Computed values

Calculations on an In atom occupying a Sn lattice site (site 2 of 2) in MgSn3 in I4/mmm, No. 139 (1 out of 24) with DFT-r2SCAN yield a substitution energy of -0.30 eV.
Calculations on TiCu2F8 in P-3m1, No. 164 with DFT-PBEsol (remark: doubtful) yield a volume of 11.7 Å³ per atom.
With DFT-r2SCAN, we obtain for the (001) SrSeO3 surface in P21/m, No. 11 (12.5-Å-thick slab) a surface energy of 0.33 J/m².
Calculations on CdHgZnSe3 in Cm with Stillinger-Weber (force field) yield a bulk modulus of 56 GPa.
With PET-OMat-S (machine-learned potential), we obtain for a neutral B-on-As antisite (site 3 of 3) in B5PAs3Sb in R3m (40-atom cell, from the pure elements) a formation energy of 2.01 eV.
Calculations on a (010) film of LaNi2Zn5 (about 7 Å thick (on the ordered crystal's own axes), with Mg for the outermost Zn) with DFT-PBEsol yield a density of states within about 0.2 eV of the Fermi level of 0.599 states/eV per atom.
With DFT-HSE06, we obtain for a Ni atom occupying a C lattice site in Si2CN4 in Aea2, No. 41 (doped with 12.5% nickel) a lattice constant a of 5.490 Å, a lattice constant b of 13.95 Å, a lattice constant c of 4.859 Å, a mean distance from the doped site to its 2 nearest neighbours of 1.582 Å and a change in volume per atom of 0.103 %.
With r2SCAN+SOC, we obtain for a neutral Zn vacancy (site 3 of 3) in Zr4NbZn5 in P4/mmm, No. 123 (40-atom cell, chemical potentials of the pure elements) (remark: doubtful: it includes the strain energy of another functional's geometry) a formation energy of 1.89 eV.
With MACE-MPA-0 (machine-learned potential), we obtain for a neutral Al vacancy in Ag6Al in R-3, No. 148 (in the aluminum-rich limit, using a cell of 28 atoms) a formation energy of 1.05 eV.
Calculations on Bi substituting for W (site 2 of 3) in NbW3Se4Te4 in P3m1 (1 in 9) with DFT-r2SCAN yield a density of states within about 0.4 eV of the Fermi level of 0.356 states/eV per atom.
With PBEsol+DMFT, we obtain for a neutral H interstitial in Ti2Te in I4/mmm (27-atom cell) a largest lasting moment of a d shell in the paramagnet of 0.222 μB and a largest instantaneous moment of a d shell of 1.695 μB.
With DFT-r2SCAN, we obtain for the (110) Ti3Cu2Al4 surface in C2/m, No. 12 (11.2-Å-thick slab) a mean distance to the nearest neighbour of 2.504 Å, a distance between the film's outermost nuclei of 9.916 Å and a shortest distance between two atoms of 2.388 Å.
With DFT (LDA), we obtain for the (001) orthorhombic CaTiO3 surface in Pnma, No. 62 (5.3-Å-thick slab) an ionization potential of 6.28 eV.
With r2SCAN+rVV10, we obtain for the (11-20) Pb5Se2Te3 surface in R-3m, No. 166 (4.5-Å-thick slab) a surface energy of 0.34 J/m².
With DFT-r2SCAN, we obtain for a (001)-cut slab of Fe2Pd8Au (thickness: approx. 12 Å, indexing: ordered cell, substitution: Pt for outermost Pd) a density of states within about 0.2 eV of the Fermi level of 0.629 states/eV per atom, a spin polarisation near the Fermi level of -41.18 % and a largest spin moment on one atom of 3.622 μB.
With N12, we obtain for Ti3Mo2 in R-3m (remark: doubtful: it includes the strain energy of another functional's geometry) a formation energy of -0.10 eV per atom.
With DFT-PBEsol, we obtain for HgZn3S3Se in R3m, No. 160 a lowest optical phonon at the zone centre (negative if imaginary) of 28.28 cm⁻¹.
With PET-OMAD-S (machine-learned potential), we obtain for the (11-20) MgZn4S3Te2 surface in R3m, No. 160 (4.0-Å-thick slab) a surface energy of 0.23 J/m².
Calculations on the (010) YAsSe surface in Pnma, No. 62 (3.9-Å-thick slab) with vdW-DF (remark: doubtful: it includes the strain energy of another functional's geometry) yield a surface energy of 0.40 J/m².
Calculations on a Cd atom occupying a Zn lattice site in ZrCuSiAs-type LaZnAsO in P4/nmm, No. 129 (1 out of 8) with PET-OMat-S (machine-learned potential) yield a substitution energy of 0.41 eV.
With mBEEF, we obtain for MgBeSnPbP4 in I-4 a volume of 22.8 Å³ per atom.
Calculations on the (010) surface of Mg5CdS6 in C2/m (16.6 Å film) with r2SCAN+rVV10+SOC (remark: doubtful: it includes the strain energy of another functional's geometry) yield a surface energy of 1.16 J/m².
Calculations on a Zr atom occupying a W lattice site in NbWMo2 in F-43m, No. 216 (1 out of 8) with DFT-r2SCAN yield a density of states within about 0.4 eV of the Fermi level of 0.525 states/eV per atom.
With rev-vdW-DF2, we obtain for a Pt atom occupying a Pd lattice site in Pd3Te8 in R-3, No. 148 (1 out of 9) (remark: doubtful: it includes the strain energy of another functional's geometry) a substitution energy of -0.02 eV.
With optB86b-vdW, we obtain for Sr2Ni3Pd3Sn in P1, No. 1 a density of states within about 0.4 eV of the Fermi level of 0.777 states/eV per atom.
Calculations on Ni6Mn5Fe in C2/m with DFT-HSE06 (remark: doubtful: it includes the strain energy of another functional's geometry) yield an energy of mixing from NiFe and NiMn in the P2/m structure of 11.84 meV/atom.
Calculations on MgZrRhZn in F-43m, No. 216 with TASK yield a density of states within about 0.4 eV of the Fermi level of 0.558 states/eV per atom.
With DFT-r2SCAN, we obtain for Mo2Ru3Ni in P3m1, No. 156 a volume of 13.8 Å³ per atom.
Calculations on the (10-11) Li6UO6 surface in R-3m, No. 166 (15.5-Å-thick slab) with DFT-HSE06 yield a mean distance to the nearest neighbour of 1.933 Å, a distance between the film's outermost nuclei of 13.68 Å and a shortest distance between two atoms of 1.877 Å.
With DFT-HSE06, we obtain for Sn substituting for Ga (site 3 of 3) in Ba2Pt3PdGa4 in C222 (1 in 12) a substitution energy of 0.05 eV.
Calculations on BaSrCdAs2 in Cmc21, No. 36 with DFT (LDA) yield a computed band gap of 0.40 eV.
Calculations on a Cd atom occupying a Cu lattice site (site 1 of 2) in kesterite-type Cu2ZnGeS4 (1 out of 8) with PET-MAD-S 1.6 (machine-learned potential) yield a substitution energy of 0.12 eV.